* AgMgGaTe<sub>3</sub> (space group Cm): r2SCAN+rVV10 highest mode slope 9.7 cm-1/GPa, highest mode Gruneisen parameter 1.60, least Gruneisen parameter of modes from 50 cm-1 -1.6, bulk modulus 44 GPa
* C6H12CaO14P2 (space group P-1), holes: r2SCAN+SOC (remark: The holes are so heavy that they may hop rather than move in bands, which the calculation assumes) Seebeck coefficient at 900 K (doping 1e+18 per cm³) 811 μV/K, Seebeck coefficient at 900 K (doping 1e+19 per cm³) 613 μV/K, Seebeck coefficient at 900 K (doping 1e+20 per cm³) 414 μV/K, Seebeck coefficient at 900 K (doping 1e+21 per cm³) 209 μV/K